Simulation summary

We ran a mean-field microkinetic model on rev-vdW-DF2 (worse than guessing on published processes) on thermally activated ALD of Ru on ruthenium (0001) with a Ru(η⁶-p-cymene)(η⁴-TMM) half-cycle followed by the HCHO half-cycle (doses: 10 Pa for 2 s then 100 Pa for 10 s, with 5 s purges, cymene: p-cymene, tmm: trimethylenemethane) (remark: this model missed its lab check; the model has no sink for the precursor's carbon, so any that stays limits growth; no growth of Ru, with solid C favoured; that may be false, as this functional puts deposition too far uphill) and found that its net areal density of Ru atoms added per cycle at 200 °C is 0.00 atoms/nm², its net areal density of Ru atoms added per cycle at 300 °C is 0.00 atoms/nm² and its net areal density of Ru atoms added per cycle at 400 °C is 0.00 atoms/nm². When RuSi deposition on (110)-oriented, Ru/Si-terminated CsCl-type RuSi by thermal ALD with RuH<sub>2</sub>(PF<sub>3</sub>)<sub>4</sub> dosed before SiH<sub>2</sub>I<sub>2</sub> (doses: 10 Pa for 2 s then 100 Pa for 10 s, with 5 s purges) is calculated with a mean-field microkinetic model on optB88-vdW//rev-vdW-DF2 (worse than guessing on published processes) (remark: this model missed its lab check; growth from the precursor alone may be false; some by-products' volatility is assumed; unlimited, CVD-like growth from an endless supply of gas, off the film's composition), the net areal density of Ru atoms added per cycle at 200 °C is 1.4 atoms/nm² and the net areal density of Si atoms added per cycle at 200 °C is 2.2 atoms/nm².